DFT results

Formula	Symmetry	Case	Functional	Remark	Result
amorphous In-Ga oxide (In:Ga = 1:2)	-	O atom (neighbours Ga at 1.89 Å (which has 4 O), Ga at 1.89 Å (3 O), In at 2.18 Å (5 O); 2.8 Å from the defect) at interstitial H (charge -1; as H on metal; nearest metals Ga at 1.6 Å, Ga at 2.2 Å, Ga at 2.6 Å, In at 2.8 Å and Ga at 3.1 Å)	DFT (r2SCAN)	not checked against measurements; a learned potential made the glass; usually not the lowest form at this charge; without the cell's charged background, about 0.2 eV higher per unit of positive charge; with the core hole its sign may differ	initial-state O 1s binding energy relative to the average for oxygen in the defect-free film 0.02 eV; initial-state chemical shift of the O 1s XPS binding energy from the same atom's defect-free value 0.29 eV
tantalum disilicide (TaSi2)	P6_222	vacancy-assisted Pd migration, substitutional on the Ta site, paired with a Ta vacancy, chemical potentials limited by the elemental phases or spontaneous vacancy formation, competing compounds neglected	optB86b-vdW on r2SCAN geometries	the same calculation in r2SCAN missed its lab check; an upper bound; diffusion in real samples may be far faster	Q with thermal equilibrium vacancies (Ta-rich limit) 8.12 eV; Q with thermal equilibrium vacancies (Si-rich limit) 6.76 eV
the reaction Ir(MeCp)(cod)* + H* → Ir(cod)* + MeCpH* on Ir(100)	-	MeCpH: 1-methylcyclopentadiene, cod: 1,5-cyclooctadiene	harmonic transition-state theory on r2SCAN+rVV10//rev-vdW-DF2	the same calculation in rev-vdW-DF2 missed its lab check on barriers; the path may rise further; only an estimate, as no saddle converged	base-10 logarithm of the per-site forward rate constant in s⁻¹ at 200 °C and unit coverages 11.8; base-10 logarithm of the per-site forward rate constant in s⁻¹ at 300 °C and unit coverages 11.8; base-10 logarithm of the per-site forward rate constant in s⁻¹ at 400 °C and unit coverages 11.7; common logarithm of the rate constant of the back reaction in s⁻¹ per site, at 300 °C and unit coverages -17.2
dried amorphous SiO2, with strained, exposed Si and 1.4 free OH per nm²	-	reaction O-H* + SiH3(NiPr2) → O-SiH3* + HNiPr2 (first ligand exchange), periodic cell with a 1.45 nm² cross section	rev-vdW-DF2//r2SCAN+rVV10	not checked against measurements; a more strongly bound state lies off this path; may bind too strongly, as part of the slab is held; one patch of a glass that a learned potential made; the gas binds more strongly elsewhere, from where a barrier would be higher	adsorption energy E_ads of the reactant (negative = exothermic) -0.86 eV
amorphous GaZnO_x (Ga/Zn = 5/1)	-	O atom (bonded to 3 Ga; 3.75 Å from the defect) at interstitial H (charge +1; as a hydroxyl; nearest metals Ga at 2.4 Å, Ga at 2.4 Å, Ga at 2.6 Å, Zn at 2.7 Å and Zn at 3.1 Å)	LAK on r2SCAN geometries	such values missed their lab check; a learned potential made the glass	electric quadrupole coupling constant C_Q of the O-17 nucleus 5.42 MHz
Hf(CH3O)3F + HF → Hf(CH3O)2F2 + CH3OH (gas-phase protonolysis)	-	-	ωB97M-V//ωB97X-D3(BJ)	this method missed its lab check on transition metals' reaction enthalpies	298 K reaction enthalpy -43.7 kJ/mol; Gibbs free energy of the products relative to the reactants at 100 °C and 1 bar -50.9 kJ/mol; Gibbs free energy of the products relative to the reactants at 200 °C and 1 bar -53.8 kJ/mol; Gibbs free energy of the products relative to the reactants at 300 °C and 1 bar -56.7 kJ/mol; Gibbs free energy of the products relative to the reactants at 400 °C and 1 bar -59.7 kJ/mol
gas-phase silylation reaction SnCl4 + Si2Cl6 → Sn(SiCl3)Cl3 + SiCl4	-	-	r2SCAN-D4//ωB97X-D3(BJ)	not checked against measurements	298 K reaction enthalpy -41.0 kJ/mol
borophosphosilicate glass with three B and two P to 14 Si (modelled as Si28B6P4O75)	-	reaction P=O + H2 → P(H)-OH of one molecule with one P=O bond, at one 1.46 Å bond picked for a low transition state, with the attacked P bonded to O at 1.46, O at 1.55, O at 1.57 and O at 1.57 Å, and the double bond's O to 1 P	r2SCAN+rVV10	the glass is a bond-switching model; the highest of 2 saddles; a higher saddle may lie on the way	calculated E_LUMO − E_HOMO at Γ for the TS cell 5.72 eV